DFT results

LiCaNi2N2 (P-4m2) by r2SCAN meta-GGA => ΔH_f -0.5 eV atom⁻¹
CuZn(CN)₃ (Ima2, #46) by r2SCAN meta-GGA => ΔH_f 0.2 eV atom⁻¹
Y₇In₃C₂ (Cmmm, #65) by r2SCAN meta-GGA => ΔH_f -0.6 eV atom⁻¹
Tl₂HgSnSe₄ (I4̄2m, #121) by r2SCAN+rVV10 => ΔH_f -0.4 eV atom⁻¹